the Al(110)–MoSi2N4 monolayer interface was studied in r2SCAN+rVV10 with HSE06 band edges (remark: this method failed a lab check: a barrier's change between two contacts, against spectra), where its n-SBH equals 0.235 eV and its p-SBH equals 2.14 eV.
a LiTl(110) (Pm-3m) contact on AlN(11-20) (P63mc) was studied in r2SCAN+rVV10 with HSE06 band edges (remark: this method failed a lab check: a barrier's change between two metals on one substrate), where its n-SBH equals 2.72 eV and its p-SBH equals 2.92 eV.